Simulation summary

| compound | case | functional | remark | F 1s BE (vs. E_vac of the adsorbate-free surface, one-point calibration to experiment) [eV] |
|---|---|---|---|---|
| bare (-111) surface of monoclinic HfO2 | F atom (in F5W; bonded to W; 1.9 Å above the adsorbate-free surface's top heavy atom; one of 2 alike) of the adsorbed product of the step WF6 → WF5* + F*, surface coverage 0.76 nm⁻² | PBEsol ΔSCF on r2SCAN+rVV10 geometries | its lab check passed, but had no case like this; the product may have lower forms; less sure, as electrons probably drifted into a level that the hole pulls down | 690.54 |
| pristine anatase TiO2(101) | F atom (bonded to C; one of 4 alike) of intact adsorbed hexafluorobutadiene, surface coverage 0.86 nm⁻² | PBEsol ΔSCF on r2SCAN+rVV10 geometries | its lab check passed, but had no case like this; at best metastable, as a reacted form is lower | 694.36 |
| hydroxylated monoclinic ZrO2(-111), with 4.5 bridging OH per nm² | F atom (bonded to S; one of 5 alike) of intact adsorbed SF6, coverage 0.75 per nm² | HSE06 ΔSCF on r2SCAN+rVV10 geometries | its lab check passed, but had no case like this; less sure, as electrons probably drifted into a level that the hole pulls down | 693.99 |